Simulation summary

P substituting for Co at the Σ5 (310)[001] symmetric tilt grain boundary in fluorite CoSi2, most stable site, one solute atom per 0.89 nm² / DFT-r2SCAN / distance from the P solute to the nearest Co atom: 2.25 Å / distance from the P solute to the nearest Si atom: 2.38 Å / net Bader charge of the P solute: -0.74 e / Voronoi atomic volume of segregated P: 13.6 Å3